{"compound": "RbZnP3O9", "space_group": "R32", "method": "r2SCAN", "density [g/cm³]": 2.88, "energy above competing phases [meV/atom]": 8, "cohesive energy [eV/atom]": 5.02}
{"compound": "MoCl2", "space_group": "P-1", "method": "r²SCAN+U+rVV10", "calculated band gap [eV]": 2.1}